{"formula": "KHSe", "sg": "R3m", "xc": "r2SCAN", "formation energy [eV/atom]": -0.8, "experiment": "KHSe (R-3m): formation enthalpy = -35.9 kcal/mol (298 K)"}
{"formula": "AgHfSb", "sg": "P4/nmm", "xc": "PET-OMat-S (machine-learned potential)", "remark": "doubtful: it relaxed to a cell whose proportions differ from the given one's by over 8%", "formation energy [eV/atom]": -0.2}
{"formula": "Ga6PAs4Sb", "sg": "P3m1", "xc": "rSCAN", "formation energy [eV/atom]": -0.4}
{"formula": "Ba2Ag8ZnHg", "sg": "P-6m2", "xc": "PET-MAD-S 1.6 (machine-learned potential)", "formation energy [eV/atom]": -0.2}